Calculated properties

PET-MAD-S 1.6 (machine-learned potential) gives tetragonal ordered Hf₀.₅Zr₀.₅C [P4/mmm, #123] a minimum optical phonon frequency ω_min at the Γ point (imaginary modes negative) of 165.0 1/cm.